At the SCAN+rVV10 level, CaF6Si in Fm-3m, no. 225 shows an electron effective mass of 0.63 m_e.

At the rev-vdW-DF2 level, AgGaSTe in I212121 shows an electron effective mass of 0.07 m_e.